Calculated properties

r2SCAN+rVV10 run on FeMnTe2(011) slab (space group #51) finished: ionization energy = 4.9 eV
r2SCAN run on cubic O3PbZr(100) slab (space group #221) finished: ionization energy = 5.5 eV
r2SCAN run on CsNi4As7 (space group R-3), (0001) surface, no spin finished: ionization energy = 4.3 eV
r2SCAN run on Na2Se2O7 (space group C2/c), (100) surface finished: ionization energy = 7.9 eV
r2SCAN+rVV10 run on B4MgO7(100) slab (space group #40) finished: ionization energy = 8.2 eV
r2SCAN run on AgCaF4(112) slab (space group #140) finished: ionization energy = 7.2 eV
r2SCAN run on MnAl3N4 (space group Cm), (010) surface finished: ionization energy = 4.5 eV
r2SCAN+rVV10 run on P2O5 (space group Fdd2), (010) surface finished: ionization energy = 10.1 eV
r2SCAN run on N3TaZr(110) slab (space group #62) finished: ionization energy = 6.0 eV
r2SCAN run on MgO6Os2(100) slab (space group #34) finished: ionization energy = 6.0 eV
r2SCAN run on CsF3Mg(211) slab (space group #221) finished: ionization energy = 7.6 eV
r2SCAN run on Sr7Sn(BO3)6 (space group R-3), (3-2-12) surface finished: ionization energy = 5.6 eV
r2SCAN run on K2NiF4-type Ca2O4Si(001) slab finished: ionization energy = 4.1 eV
r2SCAN run on thortveitite-type O7Sc2Si2(110) slab finished: ionization energy = 7.5 eV
r2SCAN run on CdPo(010) slab (space group #58) finished: ionization energy = 5.2 eV
r2SCAN run on BeCr2O4(100) slab (space group #227) finished: ionization energy = 4.9 eV
r2SCAN run on B6Sb (space group R-3m), (10-11) surface finished: ionization energy = 5.6 eV
r2SCAN+U run on Cr2F9InO3W2(01-18) slab (space group #155) finished: ionization energy = 5.2 eV
r2SCAN run on O6Sc2Sr3(11-20) slab (space group #167) finished: ionization energy = 3.7 eV
r2SCAN+rVV10 run on At4CsRb2Tl(01-18) slab (space group #166) finished: ionization energy = 5.3 eV
r2SCAN run on chalcopyrite CuGaSe2(110) slab (space group #122) finished: ionization energy = 5.3 eV
r2SCAN+rVV10 run on AgSbTe (space group P-1), (010) surface finished: ionization energy = 4.9 eV
r2SCAN run on Cr2NiS4(20-1) slab (space group #12) finished: ionization energy = 5.6 eV
r2SCAN run on MgZnTe2 (space group Pna21), (110) surface finished: ionization energy = 5.9 eV
r2SCAN+U run on quadruple perovskite Cu3Fe4NdO12(100) slab (remark: 4f levels left out) finished: ionization energy = 5.6 eV
r2SCAN run on ordered In0.5Al0.5N(100) slab (space group #33) finished: ionization energy = 5.4 eV
r2SCAN run on FeLiO7P2(001) slab (space group #2) finished: ionization energy = 7.0 eV
r2SCAN+rVV10 run on monazite-type CrO4Pb(110) slab, non-spin-polarized finished: ionization energy = 7.5 eV
r2SCAN run on K2Na7Sb3(103) slab (space group #139) finished: ionization energy = 2.3 eV
r2SCAN+rVV10 run on CuK2O4Ti(112) slab (space group #118) finished: ionization energy = 4.5 eV
r2SCAN+rVV10 run on AgHg2GaTe4 (space group I-42m), (001) surface finished: ionization energy = 5.2 eV
r2SCAN run on O8Ti3Zn2(130) slab (space group #64) finished: ionization energy = 7.5 eV